DFT results

Within RPBE ΔSCF on r²SCAN+rVV10 geometries, a C atom (bonded to H, 2 C and Co; one of 5 alike) of intact adsorbed CoCp(CO)2 on bare NiAl(110) (coverage 1.08 per nm²) (remark: not checked against measurements) is found to have a core-level C 1s binding-energy shift (relative to C bonded to H, 2 C and Co in gaseous CoCp(CO)2, after adding the adsorbate-free surface's work function) of -1.80 eV.
The etch step (*Si)(*SiH)2SiH + CF2(g) → (*SiH)2SiH-CF2-*Si (CF2 inserting into the Si-Si back bond) on slab of Si(110) whose top-layer atoms are each capped with one H (1.25 nm² cell) was studied in HSE06-D3(BJ)//r²SCAN+rVV10 (remark: r2SCAN+rVV10 missed its lab check on barriers), where its E_act (adsorbed reactants → TS) equals 1.51 eV, its E(TS) − E(separated reactants) equals 1.38 eV, its backward barrier equals 2.51 eV and its overall Ea (max. rise from any state to a later state) equals 1.51 eV.
An O atom (bonded to 1 In and 2 Ga; 3.07 Å from the defect) at an O vacancy (charge +2; the missing O was bonded to 2 In and 1 Ga; nearest metals In at 2.4 Å, Ga at 2.5 Å, In at 2.6 Å, Ga at 3.2 Å and In at 3.4 Å) in amorphous InGaZnO4 of low density (5.24 g/cm³) was studied in HSE06 on r²SCAN geometries (remark: such values missed their lab check; a learned potential made the glass), where its ¹⁷O quadrupolar coupling constant C_Q equals 5.19 MHz.
Within r²SCAN-D4//ωB97X-D3(BJ), the gas-phase oxidative addition Mo(CO)5 + HCl → MoHCl(CO)5 (remark: the same calculation in ωB97M-V missed its lab check on transition metals' reaction enthalpies) is found to have a ΔrH(298 K) of -60.6 kJ/mol.
the reaction CH3C(CH)OH* → CH3C(CH)O* + H* on Ir(211) was studied in rev-vdW-DF2 (remark: not checked against measurements), where its reaction energy at infinite separation of the adsorbed species equals -0.61 eV.
Within r²SCAN, an O atom (bonded to 3 Ga; 2.40 Å from the defect) at an O vacancy holding one H (charge +1; as H on metal; the missing O was bonded to 2 In and 1 Ga; nearest metals Ga at 1.8 Å, In at 2.1 Å, In at 2.2 Å, Ga at 3.1 Å and Ga at 3.2 Å) in amorphous phase of In-Ga-Zn-O with 1:3:2 cation stoichiometry (remark: not checked against measurements; a learned potential made the glass; without the cell's charged background, about 0.2 eV higher per unit of positive charge; with the core hole its sign may differ) is found to have an O 1s XPS binding energy shift (initial-state approximation) referenced to the mean of all O sites in the defect-free film of 0.59 eV and an initial-state ΔBE(O 1s) vs. the same atom without the defect of 0.50 eV.
The reaction Ga(acnac)* + Hacnac(g) → Ga(acnac)2* + H* (on O) (acnac = 4-iminopent-2-en-2-olate) at a top Ga atom (originally bonded to 3 O) on bare β-Ga2O3(010) (1.37 nm² cell) was studied in RPBE//r²SCAN+rVV10 (remark: not checked against measurements; the surface is metastable, as it has a lower form), where its reaction energy of the ligand uptake step equals -1.47 eV.
Within CCSD(T)//ωB97X-D3(BJ), the gas-phase ion-pair formation e⁻ + CH2=CHCN → C2H3⁺ + CN⁻ + e⁻ (parent molecule: acrylonitrile) (remark: not checked against measurements) is found to have a thermodynamic threshold (T = 0 K) of 10.37 eV.
Hf in place of one Ru atom 2.1 Å below the Ru(0001) surface was studied in rev-vdW-DF2 (remark: this method missed its lab check on pure metals), where its substitutional energy of Hf at the Ru site (μ_Hf and μ_Ru from the pure solids) equals -1.01 eV and its E_segr from a like site at 4.2 Å depth to this site (negative if exothermic) equals -0.46 eV.
Within HSE06 on r²SCAN+rVV10 geometries, the P21/c monoclinic phase of ZrO2 with Y dopants on 6.25% of cation sites and Ta co-dopants on 6.25% (clamped to the polar phase's (001) plane at 0% biaxial strain, in its own lowest orientation, one quasi-random Zr28Y2Ta2O64 cell) (remark: not checked against measurements) is found to have a highest occupied level relative to that of the polar Pca2_1 film, aligned at the anions of -0.08 eV and a CBM position referenced to the CBM of the polar Pca21 film, using anion alignment of -0.18 eV.
Within r²SCAN+rVV10, copper (100) surface, bare before adsorption, with 3.9 × 10¹⁴ Br atoms/cm² adsorbed (1.01 nm² cell) (remark: from a provisional projection) is found to have an initial mean ICOHP of intact Cu–Cu backbonds, surface Cu later bonded to 1 added Br of -0.91 eV and a mean ICOHP per intact Cu–Cu back bond in the modified surface, surface Cu carrying 1 added Br of -0.87 eV.
A C atom (in C8H12HfNO2; bonded to H, 2 C and Hf; one of 5 alike) of the adsorbed product of the step O-Hf(C5H5)(NMe2)2* + HCOOH → O-Hf(C5H5)(NMe2)(O2CH)* + HNMe2 (earlier: HfCp(NMe2)3 binds at O-H and loses NMe2 as HNMe2) on (101) face of alpha-cristobalite SiO2 carrying 4.9 hydroxyls per square nanometre as single silanols (coverage 0.61 per nm²) was studied in r²SCAN ΔSCF on r²SCAN+rVV10 geometries (remark: not checked against measurements; the product may have lower forms), where its C 1s XPS chemical shift vs. C bonded to H, 2 C and Hf in the free HfCp(NMe2)3 molecule equals 0.40 eV, its initial-state part of the C 1s shift (relative to C bonded to H, 2 C and Hf in gaseous HfCp(NMe2)3) equals 0.86 eV and its final-state (screening) part of the C 1s shift (relative to C bonded to H, 2 C and Hf in gaseous HfCp(NMe2)3) equals -0.46 eV.
Within r²SCAN, a complex of Ti incorporated on the Si sublattice and a N vacancy defect in β-Si3N4 (charge +1, on the N site with 3 Si at 1.73 Å, atom: Ti with 4 N at 1.86 to 2.76 Å, part of the defect) (remark: the vacancy's electrons may be shared out unevenly) is found to have a net Bader charge on Ti in the ground state of 1.93 e.
Sc4Ir7Ge6 (Im-3m) (r2SCAN structure) was studied in LAK, where its ballistic-limit conductance per cross-sectional area, current crossing the (001) plane equals 0.283 ×10¹⁵ S/m², its ballistic-limit conductance per cross-sectional area, current crossing the (110) plane equals 0.304 ×10¹⁵ S/m² and its ballistic-limit conductance per cross-sectional area, current crossing the (111) plane equals 0.310 ×10¹⁵ S/m².
substitutional Y on the W site next to S vacancy in freestanding 2H-WS2 monolayer was studied in r²SCAN+rVV10 (remark: not checked against measurements), where its association energy (neutral defects, positive = bound) equals 0.64 eV.
a 4-atom Pd cluster on the bare m-HfO2(-111) surface (unreacted with the surface) was studied in rev-vdW-DF2 (remark: the same calculation in r2SCAN+rVV10 missed its lab check), where its energy of the heaped or upright form less the flat-lying form equals -0.45 eV.